Simulation summary

Sc3MoSn2N2 (P3m1) by optB88-vdW (remark: doubtful: it includes the strain energy of another functional's geometry) → E_form -1.2 eV/atom
Mg4Se3O5 (R3) by LDA (remark: doubtful: it includes the strain energy of another functional's geometry) → E_form -1.5 eV/atom
BrHHg (P1) by SG4 (remark: doubtful: it includes the strain energy of another functional's geometry) → E_form -0.2 eV/atom
Ga2Ge2Se5 (R3m) by LDA (remark: doubtful: it includes the strain energy of another functional's geometry) → E_form -0.3 eV/atom